## YScB2O6 [R-3], +3% biaxial strain in the (0001) plane
HSE03 results
calculated E_g^dir: 6.048 eV

## InGa3Se3S [P3m1], -2% biaxial strain in the (0001) plane
PBE+D3(BJ) results
directionally averaged hole effective mass (harmonic mean): 0.319 m_0
total energy per atom referenced to zero strain: 6.729 meV/atom
mean in-plane stress σ_∥ (positive = tensile): -2.247 GPa

## GdNi4As12 [Im-3]
PBE+U results
magnetization M: 0.44 μB per atom

## copper(II) oxide [P42/mmc], +2% uniaxial strain along [110]
DFT (PBE) results
lowest optical phonon frequency at Γ (imaginary shown as negative): 171.7 cm⁻¹

## B2AlSb3 [Imm2]
DFT (PBEsol) results
remark: without LO-TO splitting
highest-frequency Γ mode without LO–TO splitting: 567 cm⁻¹

## Ca2CuO3 [Immm], +2.4% shear strain between [001] and [100]
DFT (PBEsol) results
DOS near E_F (about ±0.2 eV): 0.117 states/eV per atom
total energy per atom referenced to zero strain: 1.059 meV/atom
shear stress τ: 1.145 GPa

## CsRbSiBrI5 [Imm2], +0.8% biaxial strain in the (001) plane
DFT (PBE) results
effective mass of electrons: 0.38 m_0

## Mn3Ga [Pm-3n], -0.5% uniaxial strain along [111]
DFT (PBEsol) results
volume: 11.2 Å^3/atom